Calculated properties

monoclinic ZrO₂, magnesium-hydrogen pair (Mg_{Zr}–Hᵢ), charge 0, spin 1/2, about C1 symmetry, nucleus: H with 1 O at 0.99 Å, 1 Mg at 2.12 Å and 1 Zr at 2.50 Å, part of the defect, 2.94 Å from the atom with the most spin; HSE06 (remark: this charge is never the stable one); principal ¹H hyperfine value (smallest in size): -1.79 MHz; principal ¹H hyperfine value (middle in size): -4.19 MHz; principal ¹H hyperfine value (largest in size): 4.34 MHz
amorphous InGaO_x (In/Ga = 1/2), In atom (bonded to 5 O; 3.69 Å from the defect) at an O vacancy holding one H (charge -1; as H on metal; the missing O was bonded to 2 In and 2 Ga; nearest metals In at 1.8 Å, Ga at 2.0 Å, In at 2.1 Å, Ga at 2.5 Å and Ga at 3.7 Å); r2SCAN (remark: not checked against measurements; a learned potential made the glass; metals trap two of the electrons, and in HSE06 such forms are almost never as stable as charge +1; without the cell's charged background, about 0.2 eV higher per unit of positive charge; with the core hole its sign may differ); initial-state In 1s binding-energy shift (relative to its element's mean in the defect-free film): -0.06 eV; initial-state In 1s binding-energy shift (relative to the same atom without the defect): -0.04 eV
gaseous PbBr3, name: lead tribromide; binary-encounter-Bethe (BEB) theory on G0W0 levels//ωB97X-D3(BJ) (remark: this method missed its lab check; too low, as an outer core shell is left out); peak total electron-impact ionization cross section: 17.3 Å²
Mn adatom defect in free-standing monolayer WSe₂ (2H phase); HSE06 (remark: such values missed their lab check); transition level above valence band (+1/0): 1.18 eV; transition level below conduction band (+1/0): 0.89 eV; transition level relative to the vacuum level (+1/0): -4.29 eV
V_O + H near the Al₂SiO₅/GaN(0001) interface, amorphous Al₂SiO₅ on GaN(0001) (Ga face), interface no. 1, 0.8 Å from the interface into the Al₂SiO₅; r2SCAN (remark: one site in one model; a lower structure may be missing; the passivant doesn't stay bonded at the defect; not checked against measurements); passivation reaction energy (negative if exothermic) exchanging atoms with H2 molecules (Fermi level at mid-gap of GaN): -0.68 eV
BaTiO₃ perovskite, Ba site shared with 1 La and 1 K per 8 formula units, stress-free monoclinic Cm phase, most stable ordering found, pseudocubic frame with a ≤ b ≤ c; r²SCAN+rVV10 (remark: not checked against measurements; the cell is polar, so this may be a frozen ferroelectric's response; includes local shifts around the defects); ionic polarization from formal charges: 21.4 μC/cm²
hexagonal WC (P6̄m2, No. 187), In impurity, Δμi ≤ 0 and vacancy E_f ≥ 0 as the only bounds on the rich limits, no limits from other compounds; optB86b-vdW on r²SCAN geometries (remark: the same calculation in r2SCAN missed its lab check; this route is in doubt); equilibrium activation energy of diffusion by C vacancies, from its most stable site (W-rich): 9.07 eV; equilibrium activation energy of diffusion by C vacancies, from its most stable site (C-rich): 10.54 eV
SiO₂ layer on Si₀.₇₅Ge₀.₂₅(110) strained to match silicon in-plane, Si dangling bond (backed by three Si, a centre of the Pb family) near the interface, 0.9 Å into the Si0.75Ge0.25 from interface 1, total charge 0, reaction: Si• + H2S → Si-SH + H; LC-ωPBE (remark: one path at one site in one model; the bonds that change differ from those named; the released atom ends up bonded, not free; the products have a lower arrangement; not checked against measurements); reverse barrier: 0.86 eV